First-principles data

[DFT (PBEsol)] PdNb₂S₃Se₃, neutral Nb monovacancy (VNb) (next to 4 S and 3 Se) in a sheet, 27-atom host supercell (remark: doubtful): vacuum work function = 5.14 eV
[DFT (r2SCAN)] PbSi₂Ge₃(010) (space group Imm2, orthorhombic), t_film = 12.2 Å: vacuum work function = 4.85 eV
[DFT (PBEsol)] ordered PtGe₀.₅Si₀.₅(010) (space group Pmc2₁, orthorhombic), t_film = 18.0 Å: vacuum work function = 4.70 eV
[DFT (r2SCAN)] ScSbSe₂Te (space group R3m, rhombohedral), ultrathin sheet, 3L (remark: doubtful): vacuum work function = 6.29 eV